Calculated properties

When BCl3 adsorbed on α-cristobalite SiO2(101) with 4.9 NH2 per nm² (coverage 0.61 per nm², intact) is calculated with r2SCAN+rVV10 (remark: the surface is metastable, as it has a lower form), the shortest adsorbate–surface B–N distance is 1.57 Å and the largest change in boron-chlorine bond length on adsorption is 0.118 Å.